First-principles data

formula & space group & case & functional & remark & maximum zone-center phonon frequency (no LO-TO splitting) [cm⁻¹] \\
\hline
FeZnSn2O6 & R3 & - & GGA-PBEsol & without LO-TO splitting & 563 \\
AuGaS2 & I-42d & in the AgGaS2 lattice & r²SCAN & without LO-TO splitting & 346 \\
NbMoRu & P4/nmm & - & HSE06 & without LO-TO splitting & 304 \\
Al2ScSn & P4/mmm & - & GGA-PBEsol & without LO-TO splitting & 287 \\
Sr2Cu2MgO2Se2 & I4/mmm & - & r2SCAN+D3(BJ)-ATM & without LO-TO splitting & 561 \\
Mg4Pt3AuGa2 & C2 & - & r²SCAN & without LO-TO splitting & 291 \\
TaTi2W2Mo & Amm2 & - & GGA-PBEsol & without LO-TO splitting & 273 \\
AlTaO4 & P2/c & - & r²SCAN & without LO-TO splitting & 863 \\